First-principles data

Ca2AuCuP2 (P-6m2), +1% biaxial strain in the (10-10) plane, other dimensions held
functional: PBEsol
density of states N(E) averaged over approximately E_F ± 0.2 eV: 0.227 states/eV per atom
E(ε) − E(0): 2.082 meV per atom
average in-plane stress (tensile positive): 1.693 GPa

trinickel silicide (#225)
functional: HSE06
density of states N(E) averaged over approximately E_F ± 0.2 eV: 0.427 states/eV per atom
mean magnitude of the group velocity on the Fermi surface: 7.199 10⁵ m/s

Au₃Zn₂Al (#65)
functional: HSE03
density of states N(E) averaged over approximately E_F ± 0.2 eV: 0.181 states/eV per atom

SiGe₄C (#156), +0.75% uniaxial strain along [1-100]
functional: PBEsol
density of states N(E) averaged over approximately E_F ± 0.2 eV: 0.096 states/eV per atom
E(ε) − E(0): 0.411 meV per atom
applied uniaxial stress (σ > 0 for tension): 0.960 GPa

TaPd₄ (#87)
functional: AM05
density of states N(E) averaged over approximately E_F ± 0.2 eV: 0.833 states/eV per atom

AuInGe (#216)
functional: optB88-vdW
density of states N(E) averaged over approximately E_F ± 0.2 eV: 0.409 states/eV per atom
mean magnitude of the group velocity on the Fermi surface: 8.722 10⁵ m/s

ZrVSe2Te2 (P3m1)
functional: rVV10
density of states N(E) averaged over approximately E_F ± 0.2 eV: 0.591 states/eV per atom
degree of spin polarisation around E_F: 61.75 %
Voigt–Reuss–Hill shear modulus: 15.09 GPa
polycrystalline Young's modulus (Hill): 39.16 GPa
c11: 65.43 GPa
c12: 32.29 GPa

In₂GaAsBi₂ (#119)
functional: LDA
density of states N(E) averaged over approximately E_F ± 0.2 eV: 0.110 states/eV per atom
Voigt–Reuss–Hill shear modulus: 21.41 GPa
polycrystalline Young's modulus (Hill): 55.82 GPa
c11: 78.82 GPa
c12: 25.86 GPa
c13: 37.26 GPa

BaPt3Ni2 (P6/mmm)
functional: LDA
density of states N(E) averaged over approximately E_F ± 0.2 eV: 0.834 states/eV per atom

Ti₄Ni₃Cu (#47)
functional: optB88-vdW
density of states N(E) averaged over approximately E_F ± 0.2 eV: 1.410 states/eV per atom

Au₃Cu (#65)
functional: HSE06
density of states N(E) averaged over approximately E_F ± 0.2 eV: 0.250 states/eV per atom
mean magnitude of the group velocity on the Fermi surface: 12.56 10⁵ m/s

HfPtPdCu (I-4m2), +2.4% biaxial strain in the (001) plane
functional: AM05
density of states N(E) averaged over approximately E_F ± 0.2 eV: 0.377 states/eV per atom
mean magnitude of the group velocity on the Fermi surface: 5.476 10⁵ m/s
average in-plane stress (tensile positive): 5.274 GPa

Ti₃ReCo₂ (#123)
functional: PBEsol
density of states N(E) averaged over approximately E_F ± 0.2 eV: 0.726 states/eV per atom
Voigt–Reuss–Hill shear modulus: 76.92 GPa
polycrystalline Young's modulus (Hill): 205.4 GPa
c11: 333.0 GPa
c12: 172.2 GPa
c13: 125.6 GPa

Sc₃Pd₂Ni (#123), -3% uniaxial strain along [110], other dimensions held
functional: HSE06
density of states N(E) averaged over approximately E_F ± 0.2 eV: 0.475 states/eV per atom
applied uniaxial stress (σ > 0 for tension): -5.920 GPa

Ga₂GeS (#166)
functional: r2SCAN+SOC
density of states N(E) averaged over approximately E_F ± 0.2 eV: 0.374 states/eV per atom
mean magnitude of the group velocity on the Fermi surface: 9.297 10⁵ m/s

Y2RuNiZn (Imm2), +1% biaxial strain in the (001) plane
functional: r2SCAN+rVV10
density of states N(E) averaged over approximately E_F ± 0.2 eV: 0.649 states/eV per atom
E(ε) − E(0): 1.908 meV per atom
average in-plane stress (tensile positive): 1.461 GPa